decomposition of adsorbed Zn(C2H5)2 to adsorbed Zn(C2H5) and adsorbed C2H5 on Mo(110) with 10.7 preadsorbed F atoms per nm², periodic surface cell of 1.12 square nanometres by optB88-vdW//rev-vdW-DF2 (remark: the same calculation in rev-vdW-DF2 missed its lab check on clean surfaces' barriers; the layer rearranges into a higher form than its reference, and a lower one may exist; an adsorbed state may be short-lived; the layer has a lower arrangement that the search missed; no saddle, as the path falls straight to the products) → top of the proposed energy profile, referenced to the adsorbed reactant 0.19 eV
the reaction SiH3Cl* → SiH2Cl* + H* on Si-terminated NbSi2(10-12) precovered with 9.1 Cl per nm², 1.53 nm² cell by optB88-vdW//rev-vdW-DF2 (remark: the same calculation in rev-vdW-DF2 missed its lab check on clean surfaces' barriers; the surface itself rearranges; the layer rearranges into a lower form than its reference; an adsorbed state may be short-lived; the layer has a lower arrangement that the search missed; counts from the reactant's rearranged layer; the top may be too high, as its layer is in a higher form than the reactant's; the search may have missed a lower arrangement of the layer; may include a further rebuilding of the surface; the barrier may be far too high, as the top wasn't joined to the reactant; no saddle, as the path falls straight to the products) → top of the proposed energy profile, referenced to the adsorbed reactant 0.81 eV